Calculated properties

| compound | symmetry | system | functional | remark | result |
|---|---|---|---|---|---|
| bare TiN(100) surface | - | reaction MoCl5 → MoCl4* + Cl* at a full inhibitor layer of trichloro(propyl)silane (bound by Si(nPr)Cl3 → SiC3H7Cl2* + Cl*; 1.7 per nm²), less one molecule per cell,, surface cell area 1.78 nm² | r2SCAN+rVV10 | not checked against measurements; an unconfirmed saddle; its electronic state is in doubt | transition-state energy (relative to the separated reactants) -4.79 eV; activation barrier (from the adsorbed state) 0.98 eV; shift of the transition-state energy by the inhibitor (inhibited less uninhibited surface, each at its best site) 0.84 eV |
| solid La(diglyme)(hfac)3 | - | hypothetical molecular crystal isostructural with the Pr analogue, space group P21/c, 4 f.u. per primitive cell, ordered approximation to a disordered crystal | rev-vdW-DF2 | - | mean La-O bond length 2.549 Å; shortest intermolecular F-H contact 2.42 Å; shortest intermolecular O-H contact 2.50 Å; shortest intermolecular F-F contact 2.77 Å |
| homogeneous gas reaction OsO4 + H2 → OsH(O)3(OH) (addition route) | - | - | PW6B95-D3(BJ)//ωB97X-D3(BJ) | not checked against measurements | activation enthalpy at 298 K (from separated reactants, singlet path) 227.4 kJ/mol |
| 0.463 at.% Al-substituted Ge (Fd-3m, impurity density 2.0×10²⁰ cm⁻³) | - | neutral dopants on a regular lattice, r2SCAN cell of the dopant-free crystal, SOC off, L valley used for the CBM | LAK on r2SCAN geometries | not checked against measurements | dopant scattering potential for holes (rms matrix element times cell volume, between states 0.37 Å⁻¹ apart and 0.16 eV from the band edge) 66 eV Å³ |
| bare MgO(100) | - | surface Mg atom (bonded to 5 O, and to O of the adsorbate; level with the adsorbate-free surface's top heavy atom; one of 2 alike) beside intact adsorbed H2O2, coverage 0.71 per nm² | HSE06 ΔSCF on r2SCAN+rVV10 geometries | - | core-level Mg 2p3/2 binding-energy shift (relative to the substrate's own line) 0.90 eV |
| polar α-In2Se3-type monolayer In2S3 covered with a monolayer of HfSe2 | - | 1×1 HfSe2 on the octahedral side of a 1×1 polar layer, the latter strained to match with its dipole pointing away from the interface | r2SCAN+rVV10 | not checked against measurements | interlayer binding energy 17.17 meV/Å²; interlayer spacing between the facing atomic planes 3.060 Å; electron transfer from the polar layer to HfSe2 -2.07 ×10¹² cm⁻² |
| B2 ruthenium monoaluminide | Pm-3m, cubic | Re_Ru defect | GGA-PBEsol | not checked against measurements | change in formation energy at a hydrostatic volume change of -1.5% 38 meV; change in formation energy at a hydrostatic volume change of +1.5% -36 meV; change in formation energy at -2% biaxial strain in the (001) plane 57 meV; change in formation energy at +2% biaxial strain in the (001) plane -58 meV; change in formation energy at -1% strain under uniaxial stress along [100] 9 meV; change in formation energy at +1% strain under uniaxial stress along [100] -8 meV |
| polar o-HfO2 with 6.25% of the cations replaced by Sr, placed by filling adjacent cation planes normal to its b axis in turn, and 3.12% of the O sites vacant for compensation | - | fully relaxed (zero stress), Hf30Sr2O62 supercell, single ferroelectric domain, Voigt axes 1 ∥ long lattice vector and 3 ∥ P counted from fluorite | GGA-PBEsol | not checked against measurements | elastic constant C11 325 GPa; elastic constant C22 348 GPa; elastic constant C33 365 GPa; elastic constant C23 121 GPa; elastic constant C13 101 GPa; elastic constant C12 127 GPa |